formula & symmetry & functional & remark & ΔH$_{f}$ [eV/atom] \\
\hline
CsKNa$_{2}$S$_{2}$ & P4mm & LDA & doubtful: it includes the strain energy of another functional's geometry & -1.18 \\